* ilmenite-type MgSnO3 (R-3), (10-14) surface: DFT-r2SCAN surface formation energy 1.31 J/m2
* CoSnTa2O8 (cobalt tin tantalum oxide) (Cmmm, No. 65): r2SCAN+U, with HSE06's ε∞ static dielectric constant 42.2